Computed values

compound; space group; case; functional; remark; ΔE_sub [eV]
NbTe4 (niobium tetratelluride); C2/c, monoclinic; Ba_Nb, 1 out of 6; MACE-MPA-0 (machine-learned potential); -; -0.1
TaWS2Se2; -; Br_Se (next to 1 Ta and 2 W) in a sheet, 1 out of 12; rMS-RPBEl; doubtful: it includes the strain energy of another functional's geometry; 0.3